second transition state in the aqueous cleavage of the Si-H bond of Si(AsH2)(SiH3)(OH)-H (a cluster model of silicon with arsenic) by OH⁻, 3 further explicit waters, etchant at 1 mol/L, associative path; at this point: Si-H breaks; B3LYP-D4/C-PCM; Si–H distance to the leaving group 2.802 Å; magnitude of the imaginary frequency ν‡ 82 1/cm
transition state for gas-phase oxidative addition of SiH2Cl2 to CuCl to give CuH(SiHCl2)Cl, on the triplet surface; ωB97X-D3(BJ); breaking silicon–hydrogen bond distance 1.57 Å; Mayer bond order for the Si-H bond being cleaved 0.57; Cu···Si separation in the nascent bond 2.48 Å; BO_Mayer(Cu–Si) of the forming bond 0.71; Cu···H separation in the nascent bond 1.78 Å; BO_Mayer(Cu–H) of the forming bond 0.26